Relaxed structures from a DFT study of interstitial O near the interface of Al2SiO5 on GaN(0001)

They can include metastable forms and reference structures, such as a clean host or a free molecule. Learned potentials proposed many of the starting structures, and made any amorphous part.

A periodic cell (Al60Ga150H8N150O153Si30, charge -1, net moment 1 μB), relaxed in HSE06:
551
Lattice="11.037 11.47 0 -11.92 11.47 0 0.5053 -0.5656 23.5528" pbc="T T T"
N 4.974 6.314 -0.001
N -10.465 10.145 0.045
N -8.322 12.398 0.045
N 0.485 1.663 0.059
N 2.704 3.978 0.112
N -3.399 5.544 0.092
N -1.191 7.841 0.075
N -4.231 8.606 0.074
N 7.225 8.66 0.087
N 0.989 10.146 0.051
N -2.098 10.877 0.09
N 9.388 10.889 0.114
N 3.144 12.39 0.091
N 0.017 13.153 0.059
N -3.858 17.051 0.106
N -1.648 19.342 0.079
Ga -7.822 7.527 0.515
Ga 3.643 7.568 0.543
Ga -3.464 12.198 0.513
Ga 7.997 12.187 0.541
Ga -6.531 12.977 0.509
Ga 4.069 15.961 0.55
Ga -0.789 2.995 0.644
Ga 1.425 5.309 0.644
Ga -1.599 6.004 0.623
Ga -4.782 6.82 0.625
Ga -5.626 9.832 0.567
Ga 5.836 9.886 0.595
Ga -8.639 10.545 0.583
Ga 2.805 10.57 0.613
Ga 4.939 12.936 0.584
Ga 1.813 13.703 0.639
Ga -1.244 14.489 0.644
Ga -4.352 15.226 0.564
Ga 7.141 15.192 0.567
Ga -7.407 16.016 0.599
Ga 1.002 16.758 0.551
Ga -2.047 17.501 0.618
Ga -5.221 18.342 0.638
Ga 0.142 19.811 0.647
Ga 0.586 8.344 0.656
Ga -2.53 9.085 0.732
Ga -11.797 11.382 0.721
Ga -0.329 11.401 0.715
Ga -9.665 13.667 0.699
Ga -2.984 20.572 0.746
N -3.872 3.74 2.535
N -7.855 7.561 2.522
N 3.614 7.572 2.545
N -5.629 9.883 2.535
N -3.451 12.161 2.494
N 8.033 12.162 2.523
N -6.52 12.923 2.491
N 4.952 12.916 2.549
N -4.324 15.221 2.531
N 4.071 15.964 2.54
N 0.994 16.766 2.541
N -0.784 2.978 2.597
N 1.43 5.302 2.595
N -1.649 6.04 2.581
N -4.751 6.809 2.587
N 0.562 8.336 2.594
N -2.527 9.102 2.648
N 5.84 9.888 2.571
N -8.711 10.618 2.553
N 2.749 10.622 2.579
N -11.814 11.382 2.643
N -0.347 11.386 2.636
N -9.622 13.667 2.624
N 1.847 13.679 2.59
N -1.237 14.456 2.594
N -7.409 15.982 2.569
N -2.096 17.522 2.581
N -5.197 18.295 2.598
N 0.123 19.808 2.587
N -2.972 20.58 2.664
Ga -2.561 2.47 3.19
Ga 2.753 4.003 3.2
Ga -0.333 4.766 3.216
Ga -3.43 5.527 3.186
Ga -6.532 6.283 3.155
Ga 4.946 6.303 3.178
Ga 1.886 7.07 3.239
Ga -1.201 7.817 3.235
Ga -4.32 8.593 3.201
Ga 7.154 8.606 3.219
Ga -7.395 9.335 3.171
Ga 4.075 9.35 3.192
Ga -10.465 10.115 3.232
Ga 0.998 10.121 3.238
Ga -2.126 10.903 3.225
Ga 9.36 10.904 3.239
Ga -5.206 11.659 3.173
Ga 6.275 11.658 3.204
Ga -8.272 12.394 3.197
Ga 3.185 12.407 3.201
Ga 0.09 13.183 3.231
Ga -3.011 13.945 3.174
Ga -6.087 14.707 3.169
Ga 5.392 14.706 3.172
Ga 2.308 15.474 3.174
Ga -0.767 16.247 3.188
Ga -3.873 17.008 3.184
Ga 1.447 18.526 3.205
Ga -1.641 19.294 3.233
Ga 0.534 1.702 3.255
N -2.549 2.467 5.147
N -3.427 5.527 5.147
N -6.529 6.291 5.124
N 4.945 6.295 5.14
N -7.405 9.35 5.139
N -5.202 11.653 5.136
N -2.999 13.936 5.132
N -6.089 14.703 5.129
N 5.396 14.708 5.134
N 2.303 15.463 5.143
N -0.774 16.233 5.144
N -3.873 16.997 5.145
N 0.542 1.697 5.203
N 2.744 3.99 5.161
N -0.332 4.759 5.166
N 1.869 7.065 5.187
N -1.209 7.829 5.183
N -4.321 8.594 5.157
N 7.159 8.598 5.175
N 4.069 9.354 5.159
N -10.485 10.122 5.184
N 0.984 10.123 5.188
N -2.115 10.892 5.173
N 9.372 10.894 5.186
N 6.284 11.654 5.163
N -8.288 12.401 5.159
N 3.185 12.406 5.163
N 0.096 13.168 5.184
N 1.43 18.532 5.161
N -1.648 19.302 5.183
Ga 0.102 -0.09 5.833
Ga 2.315 2.209 5.813
Ga -0.787 2.979 5.793
Ga -3.877 3.74 5.769
Ga 4.511 4.514 5.772
Ga 1.433 5.273 5.797
Ga -1.658 6.037 5.778
Ga -4.77 6.8 5.761
Ga 6.708 6.802 5.768
Ga -7.835 7.566 5.781
Ga 3.643 7.572 5.802
Ga 0.555 8.345 5.827
Ga -2.554 9.1 5.791
Ga 8.929 9.101 5.796
Ga -5.649 9.865 5.784
Ga 5.827 9.868 5.798
Ga -8.718 10.617 5.817
Ga 2.752 10.624 5.817
Ga -0.348 11.386 5.821
Ga -3.439 12.162 5.788
Ga 8.048 12.163 5.804
Ga -6.529 12.927 5.778
Ga 4.949 12.931 5.776
Ga 1.866 13.686 5.799
Ga -1.232 14.452 5.769
Ga -4.324 15.21 5.763
Ga 4.068 15.984 5.763
Ga 0.991 16.744 5.776
Ga -2.1 17.507 5.765
Ga 0.121 19.81 5.816
N -0.78 2.977 7.745
N -3.873 3.735 7.724
N 4.5 4.512 7.727
N 1.436 5.274 7.747
N -1.646 6.038 7.723
N -4.773 6.797 7.715
N 6.699 6.795 7.719
N -7.836 7.562 7.731
N 3.642 7.566 7.749
N -2.552 9.092 7.747
N -5.656 9.867 7.74
N -3.43 12.157 7.738
N -6.544 12.931 7.727
N 4.942 12.935 7.726
N -1.229 14.445 7.722
N -4.325 15.202 7.718
N 4.059 15.982 7.72
N 0.989 16.745 7.726
N -2.094 17.507 7.711
N 0.091 -0.097 7.801
N 2.306 2.203 7.786
N 0.566 8.359 7.781
N 8.931 9.094 7.752
N 5.82 9.868 7.754
N -8.73 10.613 7.786
N 2.744 10.619 7.783
N -0.359 11.376 7.788
N 8.06 12.16 7.755
N 1.859 13.675 7.77
N 0.127 19.826 7.773
Ga -3.427 5.535 8.307
Ga -5.209 11.665 8.338
Ga 6.275 11.668 8.338
Ga -0.773 16.226 8.338
Ga -3.873 17.002 8.3
Ga 0.525 1.697 8.395
Ga -2.541 2.477 8.379
Ga 2.752 4.004 8.394
Ga -0.326 4.76 8.36
Ga -6.535 6.283 8.387
Ga 4.94 6.28 8.4
Ga 1.886 7.059 8.388
Ga -1.206 7.825 8.359
Ga -4.329 8.58 8.357
Ga 7.153 8.576 8.351
Ga -7.41 9.322 8.424
Ga 4.059 9.332 8.429
Ga -2.136 10.868 8.411
Ga 9.351 10.866 8.426
Ga -8.281 12.389 8.413
Ga 3.199 12.398 8.395
Ga 0.077 13.169 8.377
Ga -2.987 13.943 8.361
Ga -6.103 14.717 8.36
Ga 5.383 14.722 8.353
Ga 2.305 15.475 8.373
Ga 1.446 18.523 8.376
Ga -1.645 19.29 8.352
Ga -10.487 10.132 8.467
Ga 0.987 10.142 8.462
N -3.402 5.546 10.235
N -3.855 17.012 10.227
N -2.527 2.492 10.343
N -0.311 4.753 10.313
N -6.539 6.259 10.345
N 1.892 7.055 10.321
N -1.17 7.813 10.297
N -4.344 8.566 10.3
N 7.138 8.559 10.287
N -5.218 11.695 10.26
N 6.274 11.692 10.263
N 0.059 13.16 10.343
N -2.976 13.957 10.323
N -6.115 14.731 10.309
N 5.381 14.739 10.301
N 2.287 15.471 10.34
N -0.765 16.214 10.287
N 1.449 18.511 10.309
N -1.612 19.272 10.291
N 0.503 1.691 10.36
N 2.739 4.001 10.366
N 4.93 6.255 10.36
N -7.411 9.285 10.381
N 4.053 9.305 10.388
N -2.181 10.855 10.389
N 9.309 10.852 10.411
N -8.286 12.376 10.387
N 3.206 12.394 10.362
N -10.502 10.16 10.485
N 0.977 10.178 10.473
Ga -4.328 15.255 10.843
Ga -2.095 17.499 10.837
Ga 2.286 2.201 10.892
Ga -3.878 3.796 10.866
Ga -1.647 6.041 10.852
Ga -4.761 6.772 10.886
Ga 6.711 6.772 10.88
Ga 0.582 8.331 10.939
Ga -5.64 9.883 10.9
Ga 5.841 9.876 10.868
Ga -6.521 12.933 10.94
Ga 4.974 12.939 10.918
Ga 1.844 13.67 10.864
Ga 0.972 16.758 10.94
Ga 0.14 19.78 10.935
Ga -0.775 3.006 10.985
Ga 1.433 5.302 10.957
Ga -2.574 9.017 10.99
Ga 8.906 9.005 10.987
Ga -0.445 11.403 11.022
Ga 11.049 11.403 11.04
Ga -3.491 12.184 10.95
Ga 7.997 12.186 10.957
Ga -1.225 14.468 10.963
Ga 4.05 15.977 11.008
Ga 4.496 4.503 11.054
Ga 3.632 7.522 11.109
Ga -8.665 10.578 11.114
Ga 2.807 10.613 11.111
Ga 3.188 18.973 11.107
H -2.467 8.64 12.472
H -2.92 20.067 12.462
O 5.974 10.282 12.589
O -5.487 10.388 12.604
O -3.881 3.828 12.717
O -1.676 5.676 12.699
O -4.627 6.394 12.671
O 0.985 8.236 12.741
O 1.809 13.512 12.729
O -4.37 15.291 12.689
O -2.151 17.117 12.677
O -5.103 17.866 12.668
O 0.535 19.626 12.744
O 2.226 2.093 12.754
O 7.896 12.548 12.832
O -3.589 12.564 12.816
O -6.478 13.291 12.799
O 5.047 13.28 12.78
O 0.678 16.898 12.832
O -0.384 0.377 12.891
O -0.365 3.165 12.896
O 4.147 4.16 12.932
O 1.191 5.472 12.858
O 3.569 7.091 12.891
O -8.2 10.388 12.884
O 3.253 10.627 12.897
O -0.855 11.83 12.864
O -0.82 14.599 12.872
O 3.709 15.63 12.854
O 3.091 18.477 12.876
Al -4.821 13.731 13.422
Al 6.685 13.739 13.444
Al 0.615 1.777 13.53
Al -0.328 4.846 13.491
Al -3.269 5.439 13.515
Al 0.172 13.209 13.489
Al 3.45 13.697 13.532
Al -0.831 16.268 13.494
Al -3.75 16.89 13.479
Al -8.066 13.693 13.615
Al 2.169 6.654 13.796
Al 9.067 11.629 13.844
Al 1.664 18.07 13.754
Al -2.426 11.661 13.858
O -3.342 10.096 13.974
O 8.145 10.069 13.96
Si -5.026 10.09 14.082
Si 6.46 10.053 14.062
Si 0.566 8.836 14.18
Si 0.117 20.249 14.175
Al -5.126 7.05 14.265
Al 6.346 7.027 14.278
O -0.978 8.884 14.436
Si -8.606 10.76 14.381
Si 2.854 10.861 14.424
Si 3.823 16.23 14.392
O -1.424 20.333 14.418
Si 4.27 4.747 14.467
O -10.135 10.15 14.474
O 1.354 10.2 14.503
O -3.353 7.045 14.601
O 5.962 8.637 14.633
O -5.545 8.655 14.569
O -8.474 12.328 14.621
O -3.796 18.49 14.589
O 3.077 12.441 14.742
O 5.555 5.585 14.845
Al -2.637 8.642 14.818
Al 8.842 8.611 14.803
O -3.178 15.945 14.844
O 5.052 17.119 14.814
O -2.691 4.525 14.911
O 3.778 14.694 15.018
O 2.404 16.822 15.027
O 2.956 5.515 15.123
O 1.169 7.54 15.054
O 6.059 11.181 15.106
O 0.37 13.051 15.13
O -4.848 13.878 15.094
O 6.693 13.976 15.115
O -7.854 14.704 15.15
O 0.695 18.95 15.059
O 0.799 1.707 15.205
O -5.43 11.175 15.177
O -0.254 5.274 15.26
O -0.776 16.691 15.278
O 9.303 12.205 15.411
O -2.269 12.256 15.427
O -7.91 10.269 15.845
O 3.57 10.305 15.838
Si -1.659 4.781 16.048
Si -2.225 16.221 16.044
Al 0.114 6.807 16.428
O -2.89 9.241 16.379
O 8.672 9.219 16.373
Al -0.338 18.172 16.428
Al 3.457 13.674 16.503
Al 1.112 0.814 16.586
Al 5.234 10.991 16.618
Si -5.249 13.904 16.6
Si 6.29 13.939 16.623
Al -6.298 11.079 16.662
Al 0.731 12.618 16.708
O 5.028 12.873 16.817
Al -8.277 13.895 16.794
Al 2.05 16.186 16.802
O -1.326 3.39 16.861
O -10.669 10.568 16.916
O -6.618 12.991 16.861
O -1.986 14.852 16.905
O 1.781 3.531 17.027
Al 2.774 5.081 17.001
O -1.716 6.128 16.993
O 0.817 10.803 16.988
Al -2.486 12.707 17.017
Al 9.122 12.759 16.972
O 0.93 14.802 16.982
O -2.275 17.569 16.978
O -5.3 15.356 17.247
O -0.28 8.287 17.259
O -9.197 12.449 17.315
O 2.394 12.536 17.322
O 1.455 6.227 17.445
Al -8.799 10.599 17.401
Al 2.681 10.712 17.409
O 5.959 15.247 17.438
O 1.046 17.546 17.375
O -0.724 19.581 17.372
O 7.465 13.151 17.51
O 3.406 15.252 17.456
O -4.174 13.049 17.56
Al 0.239 3.232 17.737
O 6.68 6.813 17.739
O 6.546 10.081 17.662
O 3.547 18.181 17.729
O 4.027 3.936 17.753
O 3.876 6.673 17.75
O -4.701 6.799 17.771
Si -3.334 9.659 17.814
Si 8.157 9.687 17.771
O -4.943 10.096 17.772
O -0.166 1.366 17.877
Si 0.405 9.533 17.927
Al -0.506 14.708 17.875
O -0.727 12.874 17.954
Si -0.005 20.837 17.972
O 2.018 9.106 18.177
O -7.251 10.769 18.225
O 4.256 10.777 18.188
O -2.572 11.156 18.208
O 8.966 11.168 18.169
Al -3.525 18.224 18.246
O 1.612 20.45 18.176
Al -3.011 6.715 18.271
Al 2.021 18.686 18.423
Al 2.388 7.382 18.484
Si -6.096 6.866 18.561
Si 5.313 6.955 18.564
Al -6.341 15.602 18.616
O -2.96 8.437 18.805
O 8.443 8.468 18.793
Al 4.747 15.347 18.783
O -0.189 4.003 19.229
Al -6.012 10.039 19.24
Al 5.504 10.117 19.228
O -0.279 10.169 19.211
O -0.66 21.601 19.2
O -2.61 5.292 19.316
O 5.014 8.363 19.332
Al 10.326 11.549 19.251
Al -1.216 11.585 19.279
Al 7.078 13.119 19.304
O -0.746 15.662 19.273
O -6.394 8.276 19.402
Al -4.432 13.209 19.418
O -3.203 16.853 19.36
O -2.848 14.08 19.52
O 5.393 5.634 19.577
O 4.987 17.004 19.554
O -2.421 2.521 19.658
O -5.76 14.312 19.662
Si -1.733 4.055 19.756
O 6.689 11.458 19.767
O 5.762 14.126 19.771
Si -2.292 15.633 19.791
O 3.375 14.875 19.948
O -4.822 11.539 19.979
O 1.612 18.365 20.042
O 2.065 6.984 20.091
O -0.751 0.862 20.884
O -1.304 12.363 20.913
O -6.137 10.03 21.111
O 5.382 10.174 21.129
O 1.434 2.574 21.333
O 2.349 4.747 21.332
O -2.082 7.322 21.316
O -10.124 11.082 21.302
O 1.226 11.099 21.312
O 0.888 14.064 21.286
O -2.581 18.967 21.33
O -1.361 3.761 21.368
O -5.073 7.398 21.386
O 6.358 7.585 21.392
O -8.541 8.958 21.375
O 2.945 9.114 21.369
O -3.464 9.834 21.36
O 8.046 10.047 21.404
O -4.321 13.424 21.379
O -1.915 15.296 21.389
O 1.745 16.237 21.447
O -0.384 17.478 21.428
Al -2.054 2.043 21.534
Al -5.774 5.77 21.471
Al 5.693 5.942 21.536
O 0.23 5.987 21.462
Si 2.471 6.374 21.517
O 4.078 6.748 21.52
Al -6.82 8.382 21.472
O 0.264 8.618 21.473
Si -4.734 10.799 21.5
Si 6.778 11.06 21.487
O 7.155 12.968 21.472
O -7.325 14.056 21.451
Si -5.71 14.417 21.55
O 6.185 15.749 21.55
O -5.266 15.963 21.525
Si 2.029 17.835 21.498
O 3.652 18.088 21.491
O -0.185 20.113 21.473
Al 0.459 4.222 21.609
Al 4.641 8.546 21.55
Al -2.541 13.607 21.557
O 4.182 13.665 21.618
Si 5.746 14.187 21.57
Al 2.631 14.664 21.56
Al -0.046 15.735 21.599
Al -3.544 8.122 21.734
Al 7.896 8.319 21.748
Al 0.871 0.976 21.752
Al 3.055 3.221 21.823
Si -9.929 9.568 21.823
Si 1.518 9.609 21.826
Al 0.348 12.489 21.756
Si -0.597 7.301 21.868
Si -1.099 18.824 21.864
H -2.914 4.978 22.627
H -1.592 10.236 22.626
H 9.873 10.256 22.649
H -7.865 11.845 22.58
H 3.666 11.869 22.625
H -3.383 16.489 22.641
N -4.74 11.132 23.271
N -2.009 1.914 23.438
N 2.32 6.534 23.375
N 6.724 11.119 23.366
N -5.613 14.183 23.448
N 1.877 18.027 23.359
N 0.225 4.17 23.544
N -5.986 5.693 23.529
N -6.828 8.727 23.481
N 4.623 8.768 23.524
N -2.476 13.405 23.453
N 5.901 14.104 23.475
N 2.784 14.877 23.524
N -0.249 15.658 23.541
